1. N on O's site with added H near the interface of amorphous Al2O3 on β-Ga2O3(-201), 3.3 Å into the β-Ga2O3 from interface 1: TASK (remark: one site in one model; one charge is only metastable; the passivant doesn't stay bonded at the defect; the same calculation in HSE06 missed its lab check) (+1/0) defect level above E_V of β-Ga2O3 -0.12 eV
2. O vacancy with 2 N in place of 2 O beside it near the interface of amorphous SiO2 on β-Ga2O3(-201), 1.0 Å into β-Ga2O3 from interface 1: TASK (remark: one site in one model; one charge is only metastable; the defect moves or rebonds away from this site; includes a wider rearrangement of the stack; the same calculation in HSE06 missed its lab check) (0/-1) defect level above E_V of β-Ga2O3 5.22 eV